{"compound": "tetragonal Ag2ZnSnS4", "space_group": "I-42m", "method": "WC", "volume per atom [Å³/atom]": 22.7}
{"compound": "tetragonal Cs2GeF2Cl4", "space_group": "I4/mmm", "system": "at p = 3 GPa", "method": "r2SCAN meta-GGA", "volume per atom [Å³/atom]": 24.3}
{"compound": "CsNaLiTaS4", "space_group": "I-4", "method": "r2SCAN meta-GGA", "maximum phonon frequency at Γ (simulation cell) [cm-1]": 436.7, "mixing energy relative to CsNa2TaS4 and CsLi2TaS4 in the I-42m structure [meV atom⁻¹]": -8.634}
{"compound": "cubic Sr2MnSO6", "space_group": "Fm-3m", "method": "r2SCAN meta-GGA", "remark": "not the ground state", "magnetic moment [μ_B/atom]": 0.50}
{"compound": "monoclinic Pb3Zn2STe4", "space_group": "Cm", "method": "HSE06 hybrid DFT", "volume per atom [Å³/atom]": 36.0}
{"compound": "tetragonal SiSe2", "space_group": "I-42d", "method": "PET-OMat-S (machine-learned potential)", "average lattice thermal conductivity at room temperature [W/m·K]": 4.896, "lattice thermal conductivity perpendicular to the c axis at room temperature [W/m·K]": 4.888, "c-axis lattice thermal conductivity at room temperature [W/m·K]": 4.912, "κl,avg (300 K, no isotope scattering) [W/m·K]": 5.081}
{"compound": "hexagonal WNi3", "space_group": "P63/mmc", "method": "HSE06 hybrid DFT", "calculated E_gap [eV]": 0.00}
{"compound": "rhombohedral Ga5N3As2", "space_group": "R3m", "system": "at p = 2.5 GPa", "method": "MACE-MPA-0 (machine-learned potential)", "lowest zone-center optical phonon frequency (negative if imaginary) [cm-1]": 33.33}
{"compound": "tetragonal CoPt8", "space_group": "I4/mmm", "system": "at p = 15 GPa", "method": "LDA (VWN)", "magnetic moment [μ_B/atom]": 0.41}
{"compound": "tetragonal SrCu2O4", "space_group": "I41/a", "method": "r2SCAN+D3(BJ)", "volume per atom [Å³/atom]": 11.8}
{"compound": "monoclinic Ca3Fe2CuO6", "space_group": "C2/m", "method": "GGA-PBEsol", "calculated E_gap [eV]": 0.00}
{"compound": "NaCd2GaO4", "space_group": "I-42m", "method": "MACE-MPA-0 (machine-learned potential)", "B0 [GPa]": 78}
{"compound": "tetragonal PdCuZn2", "space_group": "P4/mmm", "method": "WC", "average DOS within approximately ±0.2 eV of the Fermi level [states/eV per atom]": 0.350, "⟨vF⟩ [10⁵ m/s]": 8.650}
{"compound": "CoNi3V2Si6", "space_group": "Fmm2", "method": "GGA-PBEsol", "B0 [GPa]": 180}
{"compound": "triclinic NaAgIn2Se3Te", "space_group": "P1", "method": "PBEsol+D3", "directional harmonic mean hole mass ⟨1/mh*⟩⁻¹ [mₑ]": 0.232}
{"compound": "tetragonal Fr2SbIBr4", "space_group": "I4mm", "method": "r2SCAN meta-GGA", "ρ [g/cc]": 4.648, "mean nearest-neighbour (NN) spacing [angstrom]": 3.071, "lattice constant a [angstrom]": 8.434, "unit-cell edge length c [angstrom]": 10.19, "average of the 5 shortest interatomic distances from the Sb site [angstrom]": 2.797}